Calculated properties

According to r2SCAN+rVV10, GeSiSe2 (P21/m) has a G-modulus of 19 GPa and an elastic modulus (E) of 47 GPa.
At the strained cells' stresses (r2SCAN+rVV10) level, ordered SnTe0.25Se0.75 (Pm) (temperature: 900, bands: hse06, carriers: electrons, doping: 19) shows a longitudinal modulus used as AMSET input of 54 GPa.
According to r²SCAN, the TiMoSb3(113) surface (P-4c2) has a surface energy per unit area of 0.90 J/m².
According to r²SCAN, VFeSi4 (P6222) has a mean atomic volume of 12.0 Å3/atom.